When H2 on Mo(110) in the presence of preadsorbed Cp (1.7 × 10¹⁴ cm⁻²) (1.75 nm² cell) is calculated with RPBE//rev-vdW-DF2 (remark: the same calculation in rev-vdW-DF2 missed its lab check on clean surfaces; it may split as it lands; the clean surface's cell may differ in width), the shift in adsorption energy vs. the clean surface (positive if weaker) is 0.03 eV.
We ran rev-vdW-DF2 on atomic H adsorbed on Ru(0001) precovered with 1.9 (Cp) per nm² (1.59 nm² cell) (remark: this method missed its lab check on clean surfaces; the clean surface's cell may differ in width) and found that its shift in adsorption energy vs. the clean surface (positive if weaker) is 0.03 eV.